Calculated properties

compound; space group; method; formation energy referenced to the P-1 phases of Fe3Al2Si3 and Fe3In2Si3 [meV atom⁻¹]
Fe6Al3InSi6; P1, #1; PBEsol; -4.898